DFT results

We ran ωB97M-V/SMD//B3LYP-D4 on the first TS on the Ga–O cleavage pathway for F⁻ attack on the Ga2O3 model cluster GaCl2(H2O)-OGa(OH)2(H2O) in aqueous solution (3 further explicit waters, etchant at 1 mol/L, a path on which the metal first binds the new group; at this point: Ga-F forms) and found that its Ga(central)–O(leaving) Wiberg index is 0.49, its central Ga atomic charge (IAO) is 1.04 e, its IAO charge on the leaving O is -0.83 e and its WBI(Ga–F, forming) is 0.14.